Simulation summary

We ran PBEsol + Landauer transport on N at the Σ7 (321)[-111] symmetric tilt grain boundary in bcc Mo (interstitial, 1.08 solute atoms per nm²) (remark: the same calculation in r2SCAN missed its lab check on pure metals' clean boundaries; may not be converged) and found that its solute-induced increase in specific grain boundary resistance is 0.018 fΩ m², its RA is 0.756 fΩ m², its average probability of electron reflection is 48.2 % and its Landauer conductance divided by cross-sectional area is 0.6380 ×10¹⁵ S/m².

When Co at the Σ7 (21-30)[0001] symmetric tilt grain boundary in hcp Ru (substituting for Ru, 3.28 solute atoms per nm²) is calculated with r²SCAN + Landauer transport (remark: this method missed its lab check on pure metals' clean boundaries; what a magnetic solute adds depends strongly on the functional; the functionals differ on the solute's moment; may not be converged), the solute-induced increase in specific grain boundary resistance is 0.039 fΩ m², the RA is 0.614 fΩ m², the average probability of electron reflection is 47.4 % and the Landauer conductance divided by cross-sectional area is 0.7708 ×10¹⁵ S/m².

We ran r²SCAN + Landauer transport on interstitial F at the Σ7 (321)[-111] symmetric tilt grain boundary in CsCl-type RuAl (3.0 solute atoms per nm²) (remark: this method missed its lab check on pure metals' clean boundaries; may not be converged) and found that its solute-induced increase in specific grain boundary resistance is 0.13 fΩ m², its RA is 1.25 fΩ m², its average probability of electron reflection is 63.2 % and its Landauer conductance divided by cross-sectional area is 0.5038 ×10¹⁵ S/m².

We ran r²SCAN + Landauer transport on the oxygen impurity at a Σ13 (431)/[-111] symmetric tilt grain boundary in face-centered cubic copper (taking the place of copper atoms, 1.02 solute atoms per square nanometre) (remark: this method missed its lab check on pure metals' clean boundaries; may not be converged) and found that its solute-induced increase in specific grain boundary resistance is 0.14 fΩ m², its RA is 0.281 fΩ m², its average probability of electron reflection is 24.5 % and its Landauer conductance divided by cross-sectional area is 0.8734 ×10¹⁵ S/m².

When interstitial O at the asymmetric 104° grain boundary (2 -3 5)/(-1 0 -1) in MnP-type NiSi (site ranked 141 of 156 from the most stable by a learned potential, 0.79 solute atoms per nm²) is calculated with PBEsol + Landauer transport (remark: the same calculation in r2SCAN missed its lab check on pure metals' clean boundaries; may depend on the cell's size; may not be converged), the solute-induced increase in specific grain boundary resistance is 0.060 fΩ m², the RA is 1.91 fΩ m², the 1 − T̄ for electrons incident from the (2 -3 5) grain (T̄ = mean transmission probability) is 51.8 %, the 1 − T̄ for electrons incident from the (-1 0 -1) grain (T̄ = mean transmission probability) is 55.5 % and the Landauer conductance divided by cross-sectional area is 0.2814 ×10¹⁵ S/m².

When silicon on the Al sublattice at the Σ3 (112)[1-10] symmetric tilt grain boundary in NiAl with the CsCl structure (solute coverage 4.98 atoms/nm²) is calculated with r²SCAN + Landauer transport (remark: this method missed its lab check on pure metals' clean boundaries; may not be converged), the solute-induced increase in specific grain boundary resistance is 0.096 fΩ m², the RA is 0.387 fΩ m², the average probability of electron reflection is 28.8 % and the Landauer conductance divided by cross-sectional area is 0.7447 ×10¹⁵ S/m².

We ran PBEsol + Landauer transport on interstitial O at the asymmetric 52.2° grain boundary (3 -4 0)/(2 -11 10) (Σ75) in fcc Ir (site ranked 68 of 132 from the most stable by a learned potential, 0.9 solute atoms per nm²) (remark: the same calculation in r2SCAN missed its lab check on pure metals' clean boundaries) and found that its solute-induced increase in specific grain boundary resistance is 0.076 fΩ m², its RA is 0.649 fΩ m², its 1 − T̄ for electrons incident from the (3 -4 0) grain (T̄ = mean transmission probability) is 57.3 %, its 1 − T̄ for electrons incident from the (2 -11 10) grain (T̄ = mean transmission probability) is 56.7 % and its Landauer conductance divided by cross-sectional area is 0.8788 ×10¹⁵ S/m².

When Sn on the Si site at the Σ11 (113)[1-10] symmetric tilt grain boundary of fluorite-structured CoSi2 (solute coverage 1.07 atoms/nm²) is calculated with PBEsol + Landauer transport (remark: the same calculation in r2SCAN missed its lab check on pure metals' clean boundaries; may not be converged), the solute-induced increase in specific grain boundary resistance is -0.010 fΩ m², the RA is 1.86 fΩ m², the average probability of electron reflection is 60.1 % and the Landauer conductance divided by cross-sectional area is 0.3234 ×10¹⁵ S/m².

We ran LAK + Landauer transport on interstitial O impurity at an asymmetric Σ27 grain boundary in fcc Rh, (1 -4 1)/(-11 -4 5), misorientation 35.4° (position 75 in the MLIP stability order of 146 sites (most stable = 1), coverage of 1.09 solute atoms per nm²) (remark: the same calculation in r2SCAN missed its lab check on pure metals' clean boundaries) and found that its solute-induced increase in specific grain boundary resistance is 0.031 fΩ m², its RA is 0.463 fΩ m², its 1 − T̄ for electrons incident from the (1 -4 1) grain (T̄ = mean transmission probability) is 52.6 %, its 1 − T̄ for electrons incident from the (-11 -4 5) grain (T̄ = mean transmission probability) is 52.2 % and its Landauer conductance divided by cross-sectional area is 1.132 ×10¹⁵ S/m².

We ran PBEsol + Landauer transport on Ta_Mo at the (112)[1-10] STGB in C11b MoSi2 (solute coverage 2.44 atoms/nm²) (remark: the same calculation in r2SCAN missed its lab check on pure metals' clean boundaries; may not be converged; sensitive to the cell, as the crystal has few channels) and found that its solute-induced increase in specific grain boundary resistance is 14.4 fΩ m², its RA is 28.1 fΩ m², its average probability of electron reflection is 80.2 % and its Landauer conductance divided by cross-sectional area is 0.02858 ×10¹⁵ S/m².

We ran LAK + Landauer transport on Ti_Sc substitution at the Σ5 (310)[001] STGB in Cu3Au-type Al3Sc (solute coverage 0.95 atoms/nm²) (remark: the same calculation in r2SCAN missed its lab check on pure metals' clean boundaries; may not be converged) and found that its solute-induced increase in specific grain boundary resistance is -0.040 fΩ m², its RA is 1.77 fΩ m², its average probability of electron reflection is 50.6 % and its Landauer conductance divided by cross-sectional area is 0.2852 ×10¹⁵ S/m².